When a C atom (in C8H21HfN2O2; bonded to 3 H and C; one of 2 alike) of the adsorbed product of the step O-Hf(NEtMe)3* + glycol → O-Hf(NEtMe)2(OCH2CH2OH)* + HNEtMe (earlier: Hf(NEtMe)4 binds at O-H and loses NEtMe as HNEtMe) on (101)-oriented α-cristobalite SiO₂ with a single-silanol surface concentration of 4.9 × 10¹⁴ cm⁻² (θ = 0.61 nm⁻²) is calculated with r2SCAN ΔSCF on r2SCAN+rVV10 geometries (remark: not checked against measurements; the product may have lower forms), the carbon 1s core-electron binding energy shift (ΔCEBE) from the C site with 3 H and one C as bonded neighbours in an isolated TEMAH molecule is -0.21 eV, the initial-state part of the C 1s shift (relative to C bonded to 3 H and C in gaseous Hf(NEtMe)4) is 0.40 eV and the final-state (screening) part of the C 1s shift (relative to C bonded to 3 H and C in gaseous Hf(NEtMe)4) is -0.61 eV.